First-principles data

* theta-alumina (space group C2/m, No. 12), nitrogen-vacancy pair (N(O)–V(O)), charge 0, spin 1/2, on the O site with 3 Al at a mean 1.83 Å and the O site with 4 Al at a mean 1.93 Å, about Cs symmetry, nucleus: O with 4 Al at 1.78 to 1.99 Å, 1.78 Å from the atom with the most spin: HSE06 hybrid DFT (remark: this charge is never the stable one) isotropic part of the ¹⁷O hyperfine tensor -20.6 MHz, ¹⁷O anisotropic hfi parameter (A∥ − a)/2 -3.64 MHz, oxygen-17 quadrupole coupling constant (QCC) -1.07 MHz, asymmetry of the EFG tensor 0.21, site spin magnetisation (Voronoi-cell integration) 0.021 electrons, s contribution to the site's PAW-sphere spin magnetisation 0.002 electrons
* polar orthorhombic hafnium oxide (space group Pca2₁, No. 29), scandium-hydrogen pair (Sc(Hf)–Hᵢ), charge -1, spin 1/2, about C1 symmetry, nucleus: O with 1 H at 1.03 Å, 1 Sc at 2.14 Å and 2 Hf at 2.18 to 2.30 Å, 1.03 Å from the atom with the most spin: PBEsol on HSE06 geometries (remark: this charge is never the stable one; the electron may be partly the host's own) isotropic part of the ¹⁷O hyperfine tensor -83.1 MHz, ¹⁷O anisotropic hfi parameter (A∥ − a)/2 -13.3 MHz, oxygen-17 quadrupole coupling constant (QCC) -5.46 MHz, site spin magnetisation (Voronoi-cell integration) 0.082 electrons
* β-Ga2O3 (space group C2/m), Be on Ga's site next to Li on Ga's site, charge -2, spin 1/2, on the Ga site with 4 O at a mean 1.84 Å and the Ga site with 6 O at a mean 2.00 Å, about C1 symmetry, nucleus: O with 1 Be at 1.69 Å, 1 Ga at 1.88 Å and 1 Li at 2.26 Å, with the most spin: DD-PBE0 on HSE06 geometries isotropic part of the ¹⁷O hyperfine tensor -55.6 MHz, ¹⁷O anisotropic hfi parameter (A∥ − a)/2 -133 MHz, oxygen-17 quadrupole coupling constant (QCC) -13.7 MHz, site spin magnetisation (Voronoi-cell integration) 0.877 electrons
* monoclinic ZrO2 (space group P21/c), Pd on Zr's site, charge -1, spin 1/2, about C1 symmetry, nucleus: O with 2 Zr at 2.00 to 2.08 Å and 1 Pd at 2.24 Å, 2.24 Å from the atom with the most spin: HSE06 hybrid DFT isotropic part of the ¹⁷O hyperfine tensor -88.7 MHz, ¹⁷O anisotropic hfi parameter (A∥ − a)/2 -19.7 MHz, oxygen-17 quadrupole coupling constant (QCC) -2.97 MHz, asymmetry of the EFG tensor 0.23, site spin magnetisation (Voronoi-cell integration) 0.124 electrons, s contribution to the site's PAW-sphere spin magnetisation 0.011 electrons
* C-type yttrium oxide, silicon-hydrogen pair (Si(Y)–Hᵢ), charge +1, spin 1/2, on the Y site with 6 O at a mean 2.28 Å, about C1 symmetry, nucleus: O with 1 H at 1.00 Å and 3 Y at 2.26 to 2.37 Å, 3.1 Å from the atom with the most spin: r2SCAN on HSE06 geometries (remark: this charge is never the stable one; in a test radical the isotropic part was over 25% off the all-electron value) isotropic part of the ¹⁷O hyperfine tensor -71.0 MHz, ¹⁷O anisotropic hfi parameter (A∥ − a)/2 -15.8 MHz
* ordered Hf₀.₅Zr₀.₅O₂ (space group Pc, No. 7), yttrium-hydrogen pair (Y(Hf)–Hᵢ), polar orthorhombic phase, Hf and Zr in alternate (001) planes, charge +1, spin 1/2, about C1 symmetry, nucleus: O with 2 Zr at 2.06 to 2.36 Å, 1 Hf at 2.16 Å and 1 O at 2.34 Å, 2.34 Å from the atom with the most spin: PBEsol on HSE06 geometries isotropic part of the ¹⁷O hyperfine tensor -25.4 MHz, ¹⁷O anisotropic hfi parameter (A∥ − a)/2 -49.9 MHz, oxygen-17 quadrupole coupling constant (QCC) -4.72 MHz, site spin magnetisation (Voronoi-cell integration) 0.325 electrons
* low quartz (silica), iridium at an interstitial site, charge 0, spin 1/2, about C1 symmetry, nucleus: O with 2 Si at 1.61 to 1.62 Å, 3.37 Å from the atom with the most spin: r2SCAN on HSE06 geometries (remark: in a test radical the isotropic part was over 25% off the all-electron value) isotropic part of the ¹⁷O hyperfine tensor -3.16 MHz, ¹⁷O anisotropic hfi parameter (A∥ − a)/2 -1.40 MHz